Task: estimate the r²SCAN+rVV10 result for a single P adatom on Ru(0001).
Answer: shortest interatomic distance to Ru at the equilibrium adsorption site (lowest in energy) 2.28 Å, adatom z coordinate at its ground-state site, with the clean surface's topmost atom at z = 0 1.61 Å, Bader charge at the lowest-energy site -0.17 e, absolute Hirshfeld spin moment of the adatom at its most stable site 0.00 μB and ΔE<sub>hcp</sub>-fcc -0.310 eV

Task: estimate the rev-vdW-DF2 result for an isolated Os adatom on the bare RuAl(110) surface.
Answer: shortest interatomic distance to Ru at the equilibrium adsorption site (lowest in energy) 2.32 Å, adatom z coordinate at its ground-state site, with the clean surface's topmost atom at z = 0 1.59 Å, Bader charge at the lowest-energy site -0.85 e and absolute Hirshfeld spin moment of the adatom at its most stable site 0.00 μB